- Li$_4$O$_5$W (I4): r2SCAN meta-GGA formation enthalpy -2.37 eV/atom
- FeNiP (Pnma): r2SCAN meta-GGA formation enthalpy -0.44 eV/atom